DFT results

compound; theory; remark; minimum energy thermochemically required for the reaction at 0 K [eV]
gas-phase ion-pair formation e⁻ + GeMe3(OiPr) → GeMe3⁻ + OiPr⁺ (rearranged) + e⁻; ωB97M-V//ωB97X-D3(BJ); not checked against measurements; 8.40
the gas-phase dissociative electron attachment e⁻ + HfCp(OH)2 → HfCp(OH)⁻ + OH; r2SCAN-D4//ωB97X-D3(BJ); not checked against measurements; 5.28
electron-impact dissociative attachment of ZrCl4 gas forming ZrCl3 and Cl⁻; PBE0-D3(BJ)//ωB97X-D3(BJ); not checked against measurements; 1.34
Cl-loss channel forming In(NH2)2⁻ in DEA to gaseous InCl(NH2)2; ωB97M-V//ωB97X-D3(BJ); not checked against measurements; 2.28
gas-phase dissociative electron attachment e⁻ + SiMe3(nBu) → SiMe2(nBu) + CH3⁻; ωB97M-V//ωB97X-D3(BJ); not checked against measurements; 3.99
gas-phase ion-pair formation e⁻ + AlH2(NMe2) → AlH(NMe2)⁺ + H⁻ + e⁻; PBE0-D3(BJ)//ωB97X-D3(BJ); not checked against measurements; 9.61
gas-phase dissociative electron attachment e⁻ + SiH2(iPr) → SiH2 + iPr⁻; CCSD(T)//ωB97X-D3(BJ); not checked against measurements; 2.66
electron-impact dissociative attachment of PH2(CF3) gas forming PH(CF3) and H⁻; CCSD(T)//ωB97X-D3(BJ); not checked against measurements; 2.78
ionizing electron–Pt(CO)3(NH3) collision producing Pt(CO)3 + NH3⁺ + 2e in the gas phase; PBE0-D3(BJ)//ωB97X-D3(BJ); not checked against measurements; 10.27
process e⁻ + Se(SiH3)Cl → SeCl + SiH3⁻ (dissociative attachment, gas phase); CCSD(T)//ωB97X-D3(BJ); not checked against measurements; 1.61
gas-phase dissociative electron attachment e⁻ + Si(nPr)F2 → SiF2⁻ + nPr; CCSD(T)//ωB97X-D3(BJ); not checked against measurements; 1.36
gas-phase electron-impact dissociative ionization e + TeCl3 → TeCl2⁺ + Cl + 2e; CCSD(T)//ωB97X-D3(BJ); not checked against measurements; 10.32
gas-phase electron-impact dissociative ionization PO2Br + e⁻ → Br⁺ + PO2 + 2e⁻; PBE0-D3(BJ)//ωB97X-D3(BJ); not checked against measurements; 14.61
gas-phase electron-impact dissociative ionization e + RuOCl → RuO⁺ + Cl + 2e; B2GP-PLYP-D3(BJ)//ωB97X-D3(BJ); "not checked against measurements; a ground state's spin is unsure"; 12.03
gas-phase electron-impact dissociative ionization e + MoCl3I → MoCl2I⁺ + Cl + 2e; PBE0-D3(BJ)//ωB97X-D3(BJ); not checked against measurements; 12.15
gas-phase electron-impact dissociative ionization WHF + e⁻ → F⁺ + WH + 2e⁻; B2GP-PLYP-D3(BJ)//ωB97X-D3(BJ); not checked against measurements; 23.06
gas-phase dissociative ionization e⁻ + Al(allyl)3 → Al(allyl)2 + allyl⁺ + 2 e⁻; B2GP-PLYP-D3(BJ)//ωB97X-D3(BJ); not checked against measurements; 10.72
gas-phase dissociative electron attachment e⁻ + AsHMe2 → AsMe2 + H⁻; PBE0-D3(BJ)//ωB97X-D3(BJ); not checked against measurements; 2.37
gas-phase ion-pair dissociation e⁻ + MoHF3 → MoHF2⁺ + F⁻ + e⁻; ωB97M-V//ωB97X-D3(BJ); not checked against measurements; 10.87
gas-phase ion-pair formation e⁻ + SnMe3F → SnMe2F⁺ + CH3⁻ + e⁻; CCSD(T)//ωB97X-D3(BJ); not checked against measurements; 10.04
gas-phase dissociative electron attachment e⁻ + Cu(NMe2)2 → Cu(NMe2) + NMe2⁻; r2SCAN-D4//ωB97X-D3(BJ); not checked against measurements; 2.61
gas-phase dissociative electron attachment e⁻ + MnMe(CO)2 → Mn(CO)2 + CH3⁻; B2GP-PLYP-D3(BJ)//ωB97X-D3(BJ); "not checked against measurements; spin-contaminated"; 1.82
electron-impact dissociative attachment of LaBr2(NH2) gas forming LaBr(NH2) and Br⁻; B2GP-PLYP-D3(BJ)//ωB97X-D3(BJ); not checked against measurements; 1.51
reaction SiCl2(NCO)(g) + e⁻ → SiCl2⁺(g) + NCO(g) + 2e⁻; CCSD(T)//ωB97X-D3(BJ); not checked against measurements; 12.76